Simulation summary

Calculations on an As substitutional on Hf in baddeleyite-type hafnium oxide (total magnetic moment 0 μB for q = -3 and 1 μB for q = -4) with HSE (remark: one charge is never the lowest (negative U); the same atoms are lower as another defect; a lower electronic state was found; it has rearranged away from the named sites; one vibration describes it poorly; such barriers missed their lab check, and real ones can be far lower) yield a classical e⁻ capture barrier (CCD curve crossing, q_initial = -3) of 1.76 eV.